First-principles data

GFN1-xTB (tight binding) run on Co₂NiPtSi₄ (space group Pm) (remark: doubtful: it relaxed to a cell whose proportions differ from the given one's by over 8%) finished: Hill-averaged shear modulus GH = 56.73 GPa, VRH-averaged elastic modulus E = 150.5 GPa
MACE-MPA-0 (machine-learned potential) run on CN₂NbZr₂ (space group I4mm) finished: Hill-averaged shear modulus GH = 134.7 GPa, VRH-averaged elastic modulus E = 345.3 GPa, elastic constant C11 = 449.5 GPa, elastic constant C12 = 216.4 GPa, elastic constant C13 = 131.9 GPa, elastic constant C33 = 515.3 GPa
GGA-PBEsol run on CK (space group Immm) finished: Hill-averaged shear modulus GH = 7.61 GPa, VRH-averaged elastic modulus E = 20.44 GPa, relative energy vs. the I41/acd polymorph = 1.620 meV per atom, polycrystalline Poisson's ratio ν (Hill average) = 0.343, polycrystalline P-wave velocity = 4.349 km s⁻¹
SevenNet-l3i5 (machine-learned potential) run on SSeSn₃Te (space group P3m1) finished: Hill-averaged shear modulus GH = 13.51 GPa, VRH-averaged elastic modulus E = 35.79 GPa, elastic constant C11 = 66.66 GPa, elastic constant C12 = 25.84 GPa, elastic constant C13 = 25.98 GPa, elastic constant C33 = 34.88 GPa
SevenNet-0 (machine-learned potential) run on GeSiW (space group Cm) finished: Hill-averaged shear modulus GH = 50.09 GPa, VRH-averaged elastic modulus E = 136.6 GPa
Stillinger-Weber (force field) run on HgSeTeZn (space group R3m) finished: Hill-averaged shear modulus GH = 19.12 GPa, VRH-averaged elastic modulus E = 51.45 GPa, elastic constant C11 = 77.19 GPa, elastic constant C12 = 41.52 GPa, elastic constant C13 = 42.48 GPa, elastic constant C33 = 94.37 GPa
PET-OMAD-S (machine-learned potential) run on rock-salt SeSr (space group Fm-3m) finished: Hill-averaged shear modulus GH = 26.73 GPa, VRH-averaged elastic modulus E = 65.73 GPa, elastic constant C11 = 98.92 GPa, elastic constant C12 = 11.27 GPa, elastic constant C44 = 18.98 GPa, polycrystalline Poisson's ratio ν (Hill average) = 0.229
AM05 run on Hg₂SSe (space group P-4m2), on the lattice of Cd2SSe finished: Hill-averaged shear modulus GH = 14.42 GPa, VRH-averaged elastic modulus E = 40.04 GPa, elastic constant C11 = 86.32 GPa, elastic constant C12 = 38.58 GPa, elastic constant C13 = 54.46 GPa, elastic constant C33 = 70.32 GPa